Calculated properties

monoclinic (P21/c) HfO2 with Ba on 6.25% of the cation sites and Ta on 12.5% of the cation sites, stress-free, one quasi-random Hf26Ta4Ba2O64 cell
functional: r²SCAN+rVV10
monoclinic β angle: 98.3 degrees
cell volume per cation: 35.55 Å³